Calculations on antiperovskite Sc3AlC [Pm-3m] with DFT-r2SCAN (remark: doubtful: the average over energy may be far from the value at the Fermi level itself, and can even change the other way) yield a density of states within about 0.4 eV of the Fermi level of 0.267 states/eV per atom.

With DFT-PBEsol, we obtain for Ge2Sn [No. 141] a density of states within about 0.2 eV of the Fermi level of 0.083 states/eV per atom.

Calculations on Nb4SiCN2 [Pmm2] with rev-vdW-DF2 (remark: doubtful: the average over energy may be far from the value at the Fermi level itself, and can even change the other way) yield a density of states within about 0.2 eV of the Fermi level of 0.446 states/eV per atom.

Calculations on NbPdPt [No. 107] with DFT-PBEsol (remark: doubtful: differences from other cells or methods may come from unequal k-meshes, smearings or other settings) yield a lowest optical phonon at the zone centre (negative if imaginary) of 130.2 cm⁻¹.

Calculations on Cs2TiSe3 [No. 63] (-2% (010) biaxial strain) with DFT-HSE06 yield a lowest optical phonon at the zone centre (negative if imaginary) of 21.60 cm⁻¹.

With DFT (LDA), we obtain for CaNiGe [No. 129] a density of states within about 0.2 eV of the Fermi level of 0.724 states/eV per atom.

With MACE-MPA-0 (machine-learned potential), we obtain for WTiRh6 [No. 187] a lowest optical phonon at the zone centre (negative if imaginary) of 97.29 cm⁻¹.

With DFT-r2SCAN, we obtain for Mg6CdO7 [No. 139] an energy of formation of -2.71 eV per atom.

Calculations on In2Ga2S3Se [No. 156] (under 3 GPa pressure) with DFT (LDA) yield a volume of 22.0 Å³ per atom.

With DFT-PBEsol, we obtain for Mg3Zn3S2TeSe3 [No. 8] (remark: doubtful) a mean electronic relative permittivity of 5.942 and a long-wavelength refractive index (mean over directions) of 2.438.

With PET-OMat-S (machine-learned potential), we obtain for YbWO4 [No. 65] a shear modulus (Hill average) of 78.50 GPa, a Young's modulus (Hill average) of 206.3 GPa, a Poisson's ratio (Hill average) of 0.314, a longitudinal speed of sound in a polycrystal of 5.703 km/s, a transverse speed of sound in a polycrystal of 2.969 km/s and an elastic Debye temperature of 419.8 K.

With PET-MAD-S 1.6 (machine-learned potential), we obtain for CsK3Te2 [P-4m2] an elastic constant C44 of 4.10 GPa, a Poisson's ratio (Hill average) of 0.313, a longitudinal speed of sound in a polycrystal of 2.654 km/s, a transverse speed of sound in a polycrystal of 1.385 km/s and an elastic Debye temperature of 126.1 K.

With MACE-MPA-0 (machine-learned potential), we obtain for Ru3Zn [No. 123] a lowest optical phonon at the zone centre (negative if imaginary) of 129.8 cm⁻¹.

Calculations on Ti2GeO [No. 160] with DFT-HSE06 yield a volume of 12.6 Å³ per atom.

With DFT-HSE06, we obtain for Pd9Mg2Zn [No. 164] a volume of 15.1 Å³ per atom.

With DFT-PBEsol, we obtain for Ba3La [No. 139] an energy of formation of 0.16 eV per atom.

With DFT-r2SCAN, we obtain for Ir3PtSn8 [No. 221] a lowest optical phonon at the zone centre (negative if imaginary) of 81.89 cm⁻¹.

With GW (G0W0 from r²SCAN), we obtain for Na2InGaH4 [No. 38] ([001] axis strained uniaxially by +2.4%) a theoretical band gap of 1.93 eV.

With PET-OMat-S (machine-learned potential), we obtain for CaMgSb [No. 139] an elastic constant C44 of 24.00 GPa, a Poisson's ratio (Hill average) of 0.223, a longitudinal speed of sound in a polycrystal of 4.579 km/s, a transverse speed of sound in a polycrystal of 2.736 km/s and an elastic Debye temperature of 300.6 K.

With DFT-r2SCAN, we obtain for Zn2STe [No. 115] ([001] axis strained uniaxially by +1.6%) a lattice constant a of 4.058 Å, a lattice constant c of 5.818 Å, a density of 5.034 g/cm³, a mean distance to the nearest neighbour of 2.449 Å, a shortest distance from S to its first shell of neighbours of 2.398 Å and a longest distance from S to its first shell of neighbours of 2.398 Å.

With DFT-HSE06, we obtain for ZnCdPb2P3As [No. 1] (remark: doubtful: it includes the strain energy of another functional's geometry) an energy of formation of -0.02 eV per atom.

With HSE03, we obtain for antiperovskite tetramanganese nitride (under 12 GPa pressure) a lowest optical phonon at the zone centre (negative if imaginary) of 220.0 cm⁻¹.

Calculations on YZrAl4 [No. 216] with DFT-r2SCAN yield a lattice constant a of 7.674 Å, a density of 4.233 g/cm³ and a mean distance to the nearest neighbour of 2.865 Å.

With DFT-HSE06, we obtain for Hf4Cr [I4/m] a volume of 20.6 Å³ per atom.